Simulation summary

GdAlNb2O6 (Ima2) by HSE06, on the structure from r²SCAN -> electronic contribution to the relative permittivity at the HSE06 level 6.95
(11-21)-oriented Mo2GeAs surface (P-6m2) by r²SCAN -> E_surf 2.06 J m⁻²